At the RPBE ΔSCF on r²SCAN+rVV10 geometries level, a surface Co atom (bonded to 9 Co, and to 2 C of the adsorbate; 0.3 Å above the adsorbate-free surface's top heavy atom) beside intact adsorbed CoCp(CO)2 on pristine Co(0001) (surface concentration Γ = 1.19 nm⁻²) (remark: its lab check passed, but had no case like this; its calibration, in a metal, may not carry over; about the mean of a spin-split line) shows a Co 2p3/2 binding energy (referenced to the Fermi level, calibrated to one measured line) of 778.16 eV.